We ran DFT (r2SCAN) on an O atom (bonded to 1 In and 3 Zn; 3.32 Å from the defect) at an O vacancy holding one H (charge +1; as H on metal; the missing O was bonded to 2 In and 2 Zn; nearest metals Zn at 1.8 Å, In at 2.2 Å, In at 2.2 Å, Zn at 2.9 Å and Zn at 3.5 Å) in amorphous phase of In-Ga-Zn-O with 5:1:3 cation stoichiometry (remark: such values missed their lab check; a learned potential made the glass) and found that its ¹⁷O quadrupole coupling C_Q (eQV_zz/h) is -0.68 MHz and its EFG asymmetry parameter η is 0.77.
When an O atom (of a hydroxyl; neighbours Ga at 1.93 Å (which has 5 O), Ga at 2.11 Å (4 O); H at 0.968 Å; 0.97 Å from the defect) at interstitial H (charge -1; as a hydroxyl; nearest metals Ga at 2.4 Å, Ga at 2.6 Å, Zn at 2.7 Å, Ga at 3.0 Å and Ga at 3.2 Å) in amorphous Ga-Zn oxide (Ga:Zn = 5:1) is calculated with HSE06 on r2SCAN geometries (remark: such values missed their lab check; a learned potential made the glass; metals trap two of the electrons; includes a lasting rearrangement of the glass), the ¹⁷O quadrupole coupling C_Q (eQV_zz/h) is 7.70 MHz and the EFG asymmetry parameter η is 0.73.
We ran DFT (r2SCAN) on an O atom (bonded to 2 In and 2 Zn; 3.24 Å from the defect) at an O vacancy holding one H (charge -1; as H on metal; the missing O was bonded to 4 Zn; nearest metals Zn at 1.7 Å, Zn at 1.7 Å, Zn at 1.9 Å, Zn at 2.3 Å and Zn at 3.2 Å) in amorphous ternary oxide containing indium and zinc in a mole ratio of 1 to 2 (remark: such values missed their lab check; a learned potential made the glass; it may ionize in a larger cell; metals trap two of the electrons, and in HSE06 such forms are almost never as stable as charge +1) and found that its ¹⁷O quadrupole coupling C_Q (eQV_zz/h) is 3.20 MHz and its EFG asymmetry parameter η is 0.15.
When an O atom (bonded to 1 In and 2 Ga; 2.64 Å from the defect) at an O vacancy with one H 2.8 Å away (charge -1; as H on metal; the missing O was bonded to 3 Ga; the metals nearest to the vacant site are Ga at 1.5 Å, Ga at 1.7 Å, Ga at 2.2 Å, Ga at 3.2 Å and Ga at 3.3 Å) in amorphous ternary oxide containing indium and gallium in a mole ratio of 1 to 5 is calculated with HSE06 on r2SCAN geometries (remark: such values missed their lab check; a learned potential made the glass; metals trap two of the electrons, and in HSE06 such forms are almost never as stable as charge +1), the ¹⁷O quadrupole coupling C_Q (eQV_zz/h) is 4.99 MHz.
When an O atom (bonded to 2 In and 1 Zn at 1.94 to 2.10 Å) in amorphous ternary oxide containing indium and zinc in a mole ratio of 2 to 1 (defect-free, quenched sample 3) is calculated with HSE06 on r2SCAN geometries (remark: such values missed their lab check; a learned potential made the glass), the ¹⁷O quadrupole coupling C_Q (eQV_zz/h) is 5.34 MHz.
We ran LAK on r2SCAN geometries on an O atom (bonded to 2 In and 2 Zn; 3.16 Å from the defect) at an O vacancy holding one H (charge -1; as H on metal; the missing O was bonded to 1 In and 3 Zn; nearest metals Zn at 1.5 Å, Zn at 1.9 Å, In at 2.2 Å, Zn at 2.7 Å and Zn at 2.9 Å) in amorphous ternary oxide containing indium and zinc in a mole ratio of 1 to 3 (remark: such values missed their lab check; a learned potential made the glass; it may ionize in a larger cell; metals trap two of the electrons, and in HSE06 such forms are almost never as stable as charge +1; the sign means little, as η is near 1) and found that its ¹⁷O quadrupole coupling C_Q (eQV_zz/h) is -0.84 MHz.
We ran LAK on r2SCAN geometries on an O atom (bonded to 1 In and 2 Ga; 3.16 Å from the defect) at interstitial H (charge +1; as a hydroxyl; nearest metals Ga at 2.4 Å, Ga at 2.8 Å, Ga at 2.8 Å, Zn at 2.8 Å and Ga at 2.9 Å) in amorphous In-Ga-Zn oxide (In:Ga:Zn = 1:2:1) (remark: such values missed their lab check; a learned potential made the glass; includes a lasting rearrangement of the glass) and found that its ¹⁷O quadrupole coupling C_Q (eQV_zz/h) is 5.48 MHz.
We ran DFT (r2SCAN) on an O atom (bonded to 1 In and 2 Ga; 2.85 Å from the defect) at an O vacancy holding one H (charge -1; as H on metal; the missing O was bonded to 2 In and 1 Ga; nearest metals Ga at 1.9 Å, In at 2.3 Å, In at 2.5 Å, In at 3.6 Å and Ga at 3.7 Å) in amorphous ternary oxide containing indium and gallium in a mole ratio of 1 to 1 (remark: such values missed their lab check; a learned potential made the glass; it may ionize in a larger cell; metals trap two of the electrons, and in HSE06 such forms are almost never as stable as charge +1) and found that its ¹⁷O quadrupole coupling C_Q (eQV_zz/h) is 4.10 MHz and its EFG asymmetry parameter η is 0.34.
When an O atom (bonded to 2 In and 1 Ga; 3.05 Å from the defect) at an O vacancy holding one H (charge +1; as H on metal; the missing O was bonded to 4 In; nearest metals In at 2.1 Å, In at 2.2 Å, In at 2.6 Å, In at 2.6 Å and In at 3.7 Å) in amorphous phase of In-Ga-Zn-O with 3:1:1 cation stoichiometry is calculated with DFT (r2SCAN) (remark: such values missed their lab check; a learned potential made the glass), the ¹⁷O quadrupole coupling C_Q (eQV_zz/h) is 4.65 MHz and the EFG asymmetry parameter η is 0.88.
When an O atom (bonded to 2 Ga and 2 Zn at 1.84 to 2.41 Å) in amorphous ternary oxide containing gallium and zinc in a mole ratio of 1 to 1 (defect-free, quenched sample 8) is calculated with HSE06 on r2SCAN geometries (remark: such values missed their lab check; a learned potential made the glass), the ¹⁷O quadrupole coupling C_Q (eQV_zz/h) is 4.70 MHz.
We ran LAK on r2SCAN geometries on an O atom (of a hydroxyl; neighbours Ga at 1.94 Å (which has 4 O), Zn at 2.11 Å (4 O), Zn at 2.14 Å (4 O); H at 0.974 Å; 0.97 Å from the defect) at interstitial H (charge +1; as a hydroxyl; nearest metals Ga at 2.4 Å, Zn at 2.5 Å, Zn at 2.6 Å, Ga at 2.8 Å and Ga at 3.1 Å) in amorphous ternary oxide containing gallium and zinc in a mole ratio of 2 to 1 (remark: such values missed their lab check; a learned potential made the glass) and found that its ¹⁷O quadrupole coupling C_Q (eQV_zz/h) is -5.59 MHz and its EFG asymmetry parameter η is 0.44.
We ran LAK on r2SCAN geometries on an O atom (bonded to 2 Ga and 1 Zn; 3.99 Å from the defect) at an O vacancy with one H 3.6 Å away (charge -1; as H on metal; the missing O was bonded to 1 Ga and 3 Zn; the metals nearest to the vacant site are Zn at 1.2 Å, Ga at 1.6 Å, Zn at 2.4 Å, Ga at 3.0 Å and Ga at 3.5 Å) in amorphous phase of In-Ga-Zn-O with 1:3:2 cation stoichiometry (remark: such values missed their lab check; a learned potential made the glass; metals trap two of the electrons, and in HSE06 such forms are almost never as stable as charge +1) and found that its ¹⁷O quadrupole coupling C_Q (eQV_zz/h) is 4.00 MHz.
When an O atom (bonded to 2 In and 2 Zn; 2.68 Å from the defect) at an O vacancy (charge +2; the missing O was bonded to 3 In and 1 Ga; nearest metals In at 2.0 Å, In at 2.2 Å, Ga at 2.4 Å, In at 2.8 Å and Zn at 3.6 Å) in low-density amorphous InGaZnO4 (4.75 g/cm³) is calculated with HSE06 on r2SCAN geometries (remark: such values missed their lab check; a learned potential made the glass; includes a lasting rearrangement of the glass; the sign means little, as η is near 1), the ¹⁷O quadrupole coupling C_Q (eQV_zz/h) is -3.86 MHz.
We ran HSE06 on r2SCAN geometries on an O atom (bonded to 4 Zn at 1.95 to 2.09 Å) in amorphous In-Zn oxide (In:Zn = 1:5) (defect-free, quenched sample 4) (remark: such values missed their lab check; a learned potential made the glass) and found that its ¹⁷O quadrupole coupling C_Q (eQV_zz/h) is -3.61 MHz.
When an O atom (bonded to 2 In and 1 Ga at 1.81 to 2.23 Å) in amorphous phase of In-Ga-Zn-O with 3:2:1 cation stoichiometry (defect-free, quenched sample 3) is calculated with HSE06 on r2SCAN geometries (remark: such values missed their lab check; a learned potential made the glass), the ¹⁷O quadrupole coupling C_Q (eQV_zz/h) is 4.21 MHz.
We ran HSE06 on r2SCAN geometries on an O atom (bonded to 1 In and 2 Ga at 1.93 to 2.17 Å) in amorphous phase of In-Ga-Zn-O with 2:3:1 cation stoichiometry (defect-free, quenched sample 4) (remark: such values missed their lab check; a learned potential made the glass) and found that its ¹⁷O quadrupole coupling C_Q (eQV_zz/h) is 2.12 MHz.
When an O atom (bonded to 1 In and 2 Ga; 3.03 Å from the defect) at an O vacancy (charge +2; the missing O was bonded to 3 Ga; nearest metals Ga at 2.1 Å, Ga at 2.4 Å, Ga at 2.5 Å, In at 3.2 Å and Ga at 3.3 Å) in amorphous ternary oxide containing indium and gallium in a mole ratio of 1 to 2 is calculated with HSE06 on r2SCAN geometries (remark: such values missed their lab check; a learned potential made the glass), the ¹⁷O quadrupole coupling C_Q (eQV_zz/h) is 5.77 MHz.
When an O atom (bonded to 4 In; 3.32 Å from the defect) at an O vacancy holding one H (charge -1; as H on metal; the missing O was bonded to 3 In; nearest metals In at 1.7 Å, In at 2.0 Å, In at 2.3 Å, In at 2.9 Å and Zn at 3.4 Å) in amorphous In-Zn oxide (In:Zn = 5:1) is calculated with LAK on r2SCAN geometries (remark: such values missed their lab check; a learned potential made the glass; the structure isn't a minimum in HSE06; it may ionize in a larger cell; metals trap two of the electrons, and in HSE06 such forms are almost never as stable as charge +1), the ¹⁷O quadrupole coupling C_Q (eQV_zz/h) is 2.66 MHz.
We ran HSE06 on r2SCAN geometries on an O atom (bonded to 2 Ga and 1 Zn at 1.82 to 2.02 Å) in amorphous ternary oxide containing gallium and zinc in a mole ratio of 1 to 2 (defect-free, quenched sample 7) (remark: such values missed their lab check; a learned potential made the glass) and found that its ¹⁷O quadrupole coupling C_Q (eQV_zz/h) is 5.57 MHz.
When an O atom (bonded to 2 In and 1 Zn; to 2 In, 1 Ga and 1 Zn without the defect; 2.87 Å from the defect) at an O vacancy (charge +2; the missing O was bonded to 2 Ga and 2 Zn; nearest metals Ga at 2.0 Å, Zn at 2.4 Å, Ga at 2.8 Å, Zn at 2.9 Å and Zn at 3.3 Å) in amorphous In-Ga-Zn oxide (In:Ga:Zn = 1:4:1) is calculated with DFT (r2SCAN) (remark: such values missed their lab check; a learned potential made the glass), the ¹⁷O quadrupole coupling C_Q (eQV_zz/h) is -2.23 MHz and the EFG asymmetry parameter η is 0.88.
When an O atom (bonded to 2 In and 2 Zn; 3.01 Å from the defect) at an O vacancy (charge +2; the missing O was bonded to 1 In, 1 Ga and 2 Zn; nearest metals Ga at 2.1 Å, Zn at 2.4 Å, In at 2.6 Å, Zn at 2.8 Å and In at 3.1 Å) in amorphous phase of In-Ga-Zn-O with 2:1:2 cation stoichiometry is calculated with DFT (r2SCAN) (remark: such values missed their lab check; a learned potential made the glass; includes a lasting rearrangement of the glass), the ¹⁷O quadrupole coupling C_Q (eQV_zz/h) is 2.17 MHz and the EFG asymmetry parameter η is 0.39.
We ran HSE06 on r2SCAN geometries on an O atom (bonded to 2 In and 2 Zn; 2.54 Å from the defect) at interstitial H (charge -1; as H on metal; nearest metals In at 1.9 Å, In at 2.5 Å, In at 2.5 Å, Zn at 2.5 Å and Ga at 2.7 Å) in amorphous phase of In-Ga-Zn-O with 2:1:3 cation stoichiometry (remark: such values missed their lab check; a learned potential made the glass; usually not the lowest form at this charge) and found that its ¹⁷O quadrupole coupling C_Q (eQV_zz/h) is 2.06 MHz.
When an O atom (bonded to 4 In; 2.78 Å from the defect) at interstitial H (charge +1; as a hydroxyl; nearest metals In at 2.4 Å, In at 2.7 Å, In at 2.7 Å, In at 2.8 Å and In at 2.8 Å) in In2O3 in the amorphous state is calculated with HSE06 on r2SCAN geometries (remark: such values missed their lab check; a learned potential made the glass), the ¹⁷O quadrupole coupling C_Q (eQV_zz/h) is 3.64 MHz.
When an O atom (bonded to 1 In, 1 Ga and 2 Zn; 2.94 Å from the defect) at interstitial H (charge +1; as a hydroxyl; nearest metals Zn at 2.3 Å, Zn at 2.4 Å, Ga at 2.5 Å, Zn at 2.6 Å and Ga at 2.7 Å) in amorphous phase of In-Ga-Zn-O with 1:3:6 cation stoichiometry is calculated with LAK on r2SCAN geometries (remark: such values missed their lab check; a learned potential made the glass; the sign means little, as η is near 1), the ¹⁷O quadrupole coupling C_Q (eQV_zz/h) is -2.56 MHz.